Q: What does HISS give for an N vacancy near the interface of SiO2 on the polar faces of GaN (1.3 Å into the GaN from interface 1, the Ga face, (0001), of GaN against SiO2, at a site bonded to 4 Ga) (remark: one site in one model; the defect moves or rebonds away from this site; includes a wider rearrangement of the stack; not converged with the cell's size; the same calculation in HSE06 missed its lab check)?
A: The thermodynamic charge transition level ε(+3/+1) referenced to the GaN valence band maximum is 2.28 eV.

Task: estimate the CCSD(T)//PBE0-D3(BJ) result for the gas-phase reaction SiH3(NEt2) + HF → SiH3F + HNEt2 (remark: not checked against measurements; the barrier from the reactants' complex may be much higher).
Answer: enthalpy of activation, ΔH‡, at T = 298 K for a single step, with separated reactants as the zero of enthalpy 12.2 kJ/mol

Task: estimate the PBEsol ΔSCF on HSE06 geometries result for a Hf atom (bonded to 7 O at 2.03 to 2.28 Å; 6.4 Å into the orthorhombic Hf0.5Zr0.5O2 from the interface) in a stack of orthorhombic Hf0.5Zr0.5O2(100) on amorphous Al2O3 (remark: atoms' shifts narrowly missed their lab check; one small model of the interface; the alloy is an ordered stand-in; the frozen core made Hf's shifts 21% too large in test molecules).
Answer: Hf 4f XPS chemical shift referenced to the mean line in the interior of the orthorhombic Hf<sub>0.5</sub>Zr<sub>0.5</sub>O<sub>2</sub> 0.03 eV, initial-state part of the Hf 4f shift (relative to the mean line inside the orthorhombic Hf0.5Zr0.5O2) 0.03 eV and final-state (screening) part of the Hf 4f shift (relative to the mean line inside the orthorhombic Hf0.5Zr0.5O2) 0.00 eV

Q: What does RPBE on r2SCAN+rVV10 geometries give for single Rh atom on freestanding InSe monolayer with one Se vacancy in the top Se layer (remark: not checked against measurements; a trap on the path costs more to leave; from below, a trap on the path costs more to leave)?
A: The ΔE‡ for downward passage through the sheet, relative to the landing site on the upper face is 0.92 eV and the penetration barrier from below, relative to the landing site is 0.11 eV.

Task: estimate the ωB97M-V//ωB97X-D3(BJ) result for gaseous GaCl(OCH2CF3) (name: chloro(2,2,2-trifluoroethoxo)gallium) (remark: not checked against measurements).
Answer: IP_ad (cation rearranges during geometry optimization) 7.56 eV

Task: estimate the scalar-relativistic Hartree-Fock result for an isolated neutral F–Lu atom pair (lowest-energy electronic solution found, head-on encounter, energy as E<sub>CM</sub>) (remark: not checked against measurements).
Answer: distance of closest approach r<sub>0</sub> at E = 1 eV 1.448 Å, distance of closest approach r<sub>0</sub> at E = 3 eV 1.403 Å, distance of closest approach r<sub>0</sub> at E = 10 eV 1.292 Å, distance of closest approach r<sub>0</sub> at E = 30 eV 1.120 Å, distance of closest approach r<sub>0</sub> at E = 100 eV 0.888 Å and distance of closest approach r<sub>0</sub> at E = 300 eV 0.688 Å

Q: What does r2SCAN+rVV10 give for the reaction B2H6(g) → BH3* + BH3* (dissociative adsorption; the two halves go to opposite ends of two neighbouring dimers) at whichever two nearby dimer atoms give the lowest path (bare Si and bare Si) on adsorbate-free Si(001)-(2×1) (2.36 nm² surface cell) (remark: this method missed its lab check on barriers)?
A: The E<sub>a</sub> (relative to an intermediate) is 0.81 eV, the TS energy vs. separated reactants is -0.13 eV and the reverse activation barrier E<sub>a</sub>(rev) is 1.09 eV.

Task: estimate the vdW-DF2 result for SiHMe3 adsorbed on Ru(0001), with a quarter layer of O in hcp hollows (2×2) (coverage 0.99 per nm², reacted: split into SiC3H9 (on O) and H (on Ru), 1 Si-H bond opened) (remark: not checked against measurements; other products may be lower).
Answer: energy change on reactive adsorption of the gas-phase molecule (negative if exothermic) -1.32 eV